First-principles data

amorphous SiO2 with 4.1 OH per nm², reaction O-H* + O-AlMe(OiPr)* → (O)2Al(OiPr)* + CH4 (later ligand exchange; following O-H* + AlMe2(OiPr) → O-AlMe(OiPr)* + CH4; the grafted Al is bonded to one O and one OH of the surface), 1.45 nm² cell by transition-state theory on RPBE//r2SCAN+rVV10 (remark: r2SCAN+rVV10 missed its lab check on barriers; a higher saddle may lie on the way; one patch of a glass that a learned potential made) → log10 of the rate constant in s⁻¹ at 100 °C -1.4, log10 of the rate constant in s⁻¹ at 200 °C 1.5, log10 of the rate constant in s⁻¹ at 300 °C 3.4, log10 of the rate constant in s⁻¹ at 400 °C 4.7
clean Si(001)-2×1, reaction GeH4(g) → GeH3* + H* (dissociative adsorption) at the two atoms of one dimer (bare Si and bare Si), 2.36 nm² cell by transition-state theory on r2SCAN+rVV10 (remark: this method missed its lab check on barriers) → log10(k/s⁻¹) from the adsorbed state at 800 °C 10.7, log10(k/s⁻¹) from the adsorbed state at 1000 °C 10.9
Si₀.₅Ge₀.₅(100) 2×1 with a single Cl bonded to each dimer atom, etch step (*Ge)2GeCl2 → the surface without it + GeCl2(g) (GeCl2 leaving; once the site has reacted with 1 Cl2), at a site where one Ge atom starts bonded to Cl at 2.14, Cl at 2.25, Ge at 2.43, Ge at 2.53 Å, 1.22 nm² cell by transition-state theory on RPBE//r2SCAN+rVV10 (remark: r2SCAN+rVV10 missed its lab check on barriers; a lower path may exist; includes the strain of a crowded layer; one random arrangement of the alloy) → log10 of the rate constant of crossing the barrier in s⁻¹ from the start of the path, 25 °C 5.4, log10 of the rate constant of crossing the barrier in s⁻¹ from the start of the path, 250 °C 9.0, log10 of the rate constant of crossing the barrier in s⁻¹ from the start of the path, 600 °C 10.9